First-principles data

Compound, Symmetry, System, Functional, Result
rhombohedral CaCu2Al, R3m, "(11-20) slab, t_film = 6.3 Å", rev-vdW-DF2, vacuum work function 3.73 eV
GaAl2As3, P3m1, "(11-20) surface, 8.0 Å film", PBEsol+D3(BJ), CBM depth below vacuum 4.19 eV
triclinic Cu4Hg2Ge2Te7S, P1, -, PET-OMAD-S+D3(BJ) (machine-learned potential), Voigt–Reuss–Hill shear modulus 19.14 GPa; Hill-averaged Young's modulus 51.80 GPa; ω_max(Γ) of the simulation cell 335.8 cm⁻¹; formation energy referenced to the Pmn21 phases of Cu2HgGeS4 and Cu2HgGeTe4 6.762 meV atom⁻¹; Voigt-Reuss-Hill Poisson ratio ν_VRH 0.353; polycrystalline P-wave velocity 3.492 km s⁻¹
Sr4AlIn3, Pm, -, PET-OMat-S (machine-learned potential), bulk elastic modulus 20 GPa